DFT results

| compound | symmetry | case | theory | remark | result |
|---|---|---|---|---|---|
| AgCu5Zn4 | P4/mmm | - | HSE12s | - | electronic density of states near the Fermi level (within about 0.2 eV) 0.212 states/eV per atom |
| monoclinic CdHgTe$_{2}$ | P2$_{1}$/c, #14 | 2D sheet, N = 2 layers | HSE12 | - | ionisation energy 5.87 eV |
| orthorhombic tungsten hemicarbide | Pbcn, #60 | - | MS2 | - | electronic density of states near the Fermi level (within about 0.4 eV) 0.473 states/eV per atom |
| tetragonal LiSrBi | P4/nmm, #129 | - | DFT-PBEsol | - | single-crystal elastic constant C13 21.39 GPa; single-crystal elastic constant C33 42.68 GPa; single-crystal elastic constant C44 23.16 GPa; VRH Poisson's ratio 0.216; polycrystalline longitudinal sound velocity 3.241 km s⁻¹; polycrystalline transverse sound velocity 1.952 km s⁻¹ |
| orthorhombic Al$_{2}$InGaP$_{3}$Sb | Amm2, #38 | - | DFT-PBEsol | - | harmonic average of the effective mass of holes over crystal directions 0.186 mₑ; polycrystalline shear modulus in the Voigt-Reuss-Hill approximation 37.76 GPa; polycrystalline Young's modulus (Hill) 96.29 GPa; largest normal-mode wavenumber at the simulation cell's Brillouin-zone center 417.5 cm⁻¹; mixing enthalpy with respect to Amm2 In$_{3}$GaP$_{3}$Sb and Amm2 Al$_{3}$GaP$_{3}$Sb -8.730 meV/atom; VRH Poisson's ratio 0.275 |
| orthorhombic FeZn$_{2}$ | Cmcm, #63 | (001)-oriented surface, thickness t = 4.2 Å | DFT-PBEsol | - | WF 4.68 eV |
| MgSc3In | Cmcm | - | BEEF-vdW | doubtful: it includes the strain energy of another functional's geometry | E$_{f}$ -0.21 eV per atom |
| Ba3CaMg2 | P4/mmm | (101) surface, 8.2 Å film | DFT-PBEsol | - | surface energy 0.49 J m-2 |